Computed values

At the transition-state theory on ωB97M-V//r2SCAN+rVV10 level, the reaction CCTBA → Co2(CO)5(C6H10)* + CO (CCTBA = dicobalt hexacarbonyl tert-butylacetylene) on amorphous SiO2 surface with an OH density of 4.1 nm⁻² (1.45 nm² slab cell, gas phase at 10 Pa) (remark: r2SCAN+rVV10 missed its lab check on sticking probabilities; a lower path may exist; its electronic state is in doubt; one patch of a glass that a learned potential made; the saddle may be that of another motion; the slab has a lower form) shows an Arrhenius activation energy referenced to the adsorbed state at 250 °C of 1.50 eV, a lg(k/s⁻¹) for the reaction starting from the adsorbed state, 250 °C of 0.7, a log10 of the reverse rate constant in s⁻¹ at 250 °C of 9.9 and a log10 of the fraction of impinging molecules that react at 250 °C of -8.8.